Cmcm Nb2B3(010) on P-1 HfZrO4(001) [baddeleyite (001)] | r2SCAN+rVV10 | shortest distance across 1.98 Å | interface dipole -0.42 eV
Pm-3m Ni3Si(100)/P4_2/nmc ZrO2(001) stack | r2SCAN+rVV10 (remark: this method failed a lab check: work of separation) | work of separation 2.00 J/m²
P2_1/m HfTe3(10-1)/F-43m BN(110) stack | r2SCAN+rVV10 | shortest distance across 3.05 Å | interface dipole 0.04 eV
I4/mmm In(110) on a P-3m1 La2O2Se(01-11) substrate | r2SCAN+rVV10 with HSE06 band edges (remark: this method failed a lab check: a barrier's change between two metals on one substrate) | electron barrier 1.40 eV | hole barrier 1.86 eV
SrVO3/SiGe(001) contact | r²SCAN | interface energy -1.28 J/m²
LaScO3/PbZr0.75Hf0.25O3 on PrScO3(001) | a dielectric-dependent hybrid + SOC | hole barrier from the first layer into the second -0.669 eV | computed first layer's gap 6.182 eV | computed second layer's gap 2.901 eV
P42/mnm MgF2(101) on Pnma BaCO3(100) | r2SCAN+rVV10 with HSE06 band edges | valence offset (film less substrate) -2.73 eV | conduction offset (film less substrate) 0.64 eV
Pnma MoO3(100)/Fm-3m SrS(100) interface | r2SCAN+rVV10 with HSE06 band edges | valence offset (film less substrate) -2.33 eV | conduction offset (film less substrate) -2.54 eV
Y5Si3 on Si(001), with segregated Zn | r2SCAN with HSE06 band edges (remark: this method failed its lab check) | electron barrier 0.18 eV | hole barrier 0.94 eV
Pt(001) bonded to Zr-ended SrZrO3(101) | r2SCAN+rVV10 with HSE06 band edges | electron barrier 2.70 eV
monolayer h-BN on Mg(0001) | r2SCAN+rVV10 with HSE06 band edges | electron barrier 2.476 eV | hole barrier 3.145 eV
P63/mcm Nb5N6(10-10) on P42/nmc ZrO2(001) | r2SCAN+rVV10 | shortest distance across 2.07 Å | interface dipole -0.65 eV
Pnma SrSnO3(010)/Pm-3m SrTiO3(100) interface | r2SCAN+rVV10 with dielectric-dependent hybrid r2SCAN band edges (remark: this method missed its lab check) | valence offset (film less substrate) -0.93 eV | conduction offset (film less substrate) 0.12 eV
TiRh3/ZnO(10-10) contact | r2SCAN with HSE06 band edges (remark: this method failed its lab check) | electron barrier -0.11 eV | hole barrier 2.61 eV
I-42m Cu2CdSnTe4(001)/Ibam SiS2(010) interface | r2SCAN+rVV10 with HSE06 band edges | valence offset (film less substrate) 2.62 eV | conduction offset (film less substrate) -0.74 eV
crystalline ScZr on amorphous ZrO2 with 2 O/nm² between them | r²SCAN (remark: a learned potential made the glass; this method failed its lab check) | effective work function 3.299 eV
P-4m2 InGaAs2(100) [zincblende (110)]/I-42d CdSnAs2(110) interface | r2SCAN+rVV10 with HSE06 band edges | valence offset (film less substrate) -0.01 eV | conduction offset (film less substrate) 0.35 eV
TiGe2(010)/Ge(001) interface with Pt substituted for Ti, sheet concentration of 1.24×10¹⁴ atoms/cm² | r²SCAN (remark: another sort of site lies lower; the contact is strongly strained; an idealized interface; this method failed its lab check) | energy relative to the main interface site (in place of Ti, in the interior of TiGe2) 1.81 eV
Er2Pt on α-Ga2O3(0001) | r²SCAN | interface energy -5.81 J/m²
P-4m2 Ga2AsP(100) [zincblende (110)] on F-43m BeTe(110) | r2SCAN+rVV10 (remark: not checked against measurements) | valence offset (film less substrate) -0.03 eV | conduction offset (film less substrate) -0.67 eV
Pa-3 PdSb2(110) on Fm-3m MgS(100) | r2SCAN+rVV10 (remark: this method failed a lab check: work of separation) | work of separation 0.33 J/m²
P63/mmc Ti2GaN(0001) on P63/mmc CaIn2P2(0001) | r2SCAN+rVV10 (remark: this method failed a lab check: work of separation) | work of separation 2.73 J/m²
Si3Ge channel with an a-GeO2 dielectric | r2SCAN with hybrid band edges (remark: a learned potential made the glass; this method failed its lab check) | electron barrier 1.039 eV | hole barrier 4.691 eV
P4_2/mnm TiO2(100)/Pbam PbZrO3(011) stack | r2SCAN+rVV10 | work of separation 1.00 J/m² | shortest distance across 1.75 Å | interface dipole 0.90 eV